Compound, Symmetry, Method, Result
Mo3CP2, "R32, #155", r²SCAN, ΔHf -0.4 eV/atom
WV4C4, "I4/m, #87", SG4, mean density of states in a window of roughly ±0.2 eV centred on EF 0.472 states/eV per atom